Simulation summary

TASK on r2SCAN+rVV10 geometries run on ferroelectric orthorhombic (Pca2_1) Hf0.5Zr0.5O2(111) sandwiched between short-circuited Pt(111) electrodes, 6 cation planes thick, ordered alloy, fcc Pt strained to fit the film, abrupt single-domain model, polarization counted from cubic fluorite, with 1 O added for each outermost cation at its top interface, polarized toward the top interface (remark: the same calculation in HSE06 missed its lab check; an electrode reconstructed) finished: E_C − E_F at the interface that the polarisation points away from = 3.11 eV, n-type SBH (polarization into the interface) = 3.96 eV, hole barrier Φ_h at the interface with negative bound polarization charge = 2.25 eV, φ_Bp at the interface where P points from the film into the electrode = 1.39 eV